| compound | symmetry | case | method | remark | energy relative to the Cm order with 35% unlike pairs [meV/atom] |
|---|---|---|---|---|---|
| ordered WS1.25Se0.75 | Cm | Cm order with 25% unlike pairs | LDA | doubtful: it includes the strain energy of another functional's geometry | -0.988 |